First-principles data

* orthorhombic CuAl5 intermetallic in Cmmm, No. 65, (100) surface, film thickness 3.9 Å: DFT (LDA) (remark: doubtful: it includes the strain energy of another functional's geometry) surface energy per unit area 1.3 J/m2
* CaZrSi2, (010) film, about 8 Å thick (on the ordered crystal's own axes), with Mg for the outermost Ca: DFT-PBE calculated band gap E_g 0.0 eV